crystal  case  method  remark  result
amorphous oxide with a metal composition of In:Ga:Zn = 5:1:6  O atom (bonded to 2 In and 2 Zn; 3.07 Å from the defect) at interstitial H (charge +1; as a hydroxyl; nearest metals Zn at 2.4 Å, Ga at 2.6 Å, Zn at 2.6 Å, Zn at 2.7 Å and In at 2.8 Å)  HSE06 on r2SCAN geometries  such values missed their lab check; a learned potential made the glass  quadrupole coupling C_Q of ¹⁷O 3.21 MHz
amorphous Ga2O3  O atom (bonded to 3 Ga; 2.90 Å from the defect) at interstitial H (charge -1; as a hydroxyl; nearest metals Ga at 2.5 Å, Ga at 2.6 Å, Ga at 3.1 Å, Ga at 3.1 Å and Ga at 3.2 Å)  LAK on r2SCAN geometries  such values missed their lab check; a learned potential made the glass; metals trap two of the electrons; includes a lasting rearrangement of the glass  quadrupole coupling C_Q of ¹⁷O 3.50 MHz
amorphous In-Ga-O with In:Ga = 2:1  O atom (bonded to 2 In and 2 Ga; 3.49 Å from the defect) at an O vacancy holding one H (charge +1; as H on metal; the missing O was bonded to 1 In and 2 Ga; nearest metals Ga at 1.8 Å, Ga at 2.0 Å, In at 2.6 Å, In at 3.3 Å and In at 3.3 Å)  HSE06 on r2SCAN geometries  such values missed their lab check; a learned potential made the glass  quadrupole coupling C_Q of ¹⁷O 2.16 MHz
amorphous In-Ga-O with In:Ga = 1:2  O atom (bonded to 3 Ga; 3.93 Å from the defect) at an O vacancy (charge 0; the missing O was bonded to 1 In and 2 Ga; nearest metals Ga at 1.5 Å, In at 1.9 Å, Ga at 2.4 Å, In at 3.2 Å and Ga at 3.6 Å)  HSE06 on r2SCAN geometries  such values missed their lab check; a learned potential made the glass  quadrupole coupling C_Q of ¹⁷O 5.79 MHz
amorphous In-Ga-Zn oxide (In:Ga:Zn = 2:3:1)  O atom (bonded to 1 In and 2 Ga; 3.34 Å from the defect) at interstitial H (charge -1; as a hydroxyl; nearest metals In at 2.3 Å, Ga at 2.5 Å, Ga at 2.6 Å, Ga at 2.7 Å and Zn at 3.0 Å)  r2SCAN  such values missed their lab check; a learned potential made the glass; metals trap two of the electrons, and in HSE06 such forms are almost never as stable as charge +1; includes a lasting rearrangement of the glass  quadrupole coupling C_Q of ¹⁷O 4.89 MHz; field-gradient asymmetry η 0.54
amorphous oxide with a metal composition of In:Ga:Zn = 5:1:3  O atom (bonded to 1 In, 1 Ga and 2 Zn; 3.27 Å from the defect) at interstitial H (charge -1; as a hydroxyl; nearest metals Zn at 2.3 Å, In at 2.6 Å, Ga at 2.8 Å, In at 2.9 Å and Zn at 3.0 Å)  HSE06 on r2SCAN geometries  such values missed their lab check; a learned potential made the glass; it may ionize in a larger cell; metals trap two of the electrons, and in HSE06 such forms are almost never as stable as charge +1  quadrupole coupling C_Q of ¹⁷O 3.65 MHz
amorphous In-Zn oxide (In:Zn = 1:5)  O atom (bonded to 2 In and 2 Zn at 1.99 to 2.17 Å), defect-free, quenched sample 4  r2SCAN with semicore states  such values missed their lab check; a learned potential made the glass  quadrupole coupling C_Q of ¹⁷O 2.88 MHz
amorphous In-Ga-O with In:Ga = 1:5  O atom (bonded to 3 Ga; 2.61 Å from the defect) at an O vacancy with one H 2.8 Å away (charge -1; as H on metal; the missing O was bonded to 3 Ga; the metals nearest to the vacant site are Ga at 1.5 Å, Ga at 1.7 Å, Ga at 2.2 Å, Ga at 3.2 Å and Ga at 3.3 Å)  HSE06 on r2SCAN geometries  such values missed their lab check; a learned potential made the glass; metals trap two of the electrons, and in HSE06 such forms are almost never as stable as charge +1  quadrupole coupling C_Q of ¹⁷O 6.52 MHz
amorphous Ga-Zn-O with Ga:Zn = 1:2  O atom (bonded to 1 Ga and 3 Zn; 3.89 Å from the defect) at an O vacancy (charge 0; the missing O was bonded to 1 Ga and 3 Zn; nearest metals Ga at 1.4 Å, Zn at 2.0 Å, Zn at 2.4 Å, Zn at 2.5 Å and Ga at 3.4 Å)  HSE06 on r2SCAN geometries  such values missed their lab check; a learned potential made the glass; includes a lasting rearrangement of the glass  quadrupole coupling C_Q of ¹⁷O -2.26 MHz
amorphous oxide with a metal composition of In:Ga:Zn = 10:1:1  O atom (bonded to 4 In; 3.41 Å from the defect) at an O vacancy (charge +2; the missing O was bonded to 4 In; nearest metals In at 2.1 Å, In at 2.2 Å, In at 2.5 Å, In at 2.7 Å and In at 3.0 Å)  LAK on r2SCAN geometries  such values missed their lab check; a learned potential made the glass; includes a lasting rearrangement of the glass  quadrupole coupling C_Q of ¹⁷O 2.47 MHz
amorphous In-Ga oxide (In:Ga = 1:1)  O atom (bonded to 2 In and 1 Ga; 3.17 Å from the defect) at an O vacancy holding one H (charge -1; as H on metal; the missing O was bonded to 2 In and 2 Ga; nearest metals Ga at 2.3 Å, In at 2.3 Å, Ga at 2.5 Å, In at 2.7 Å and Ga at 2.8 Å)  r2SCAN  such values missed their lab check; a learned potential made the glass; it may ionize in a larger cell; metals trap two of the electrons, and in HSE06 such forms are almost never as stable as charge +1  quadrupole coupling C_Q of ¹⁷O 4.82 MHz; field-gradient asymmetry η 0.56
amorphous In-Zn oxide (In:Zn = 2:1)  O atom (bonded to 1 In and 3 Zn at 1.96 to 2.08 Å), defect-free, quenched sample 8  LAK on r2SCAN geometries  such values missed their lab check; a learned potential made the glass  quadrupole coupling C_Q of ¹⁷O -1.58 MHz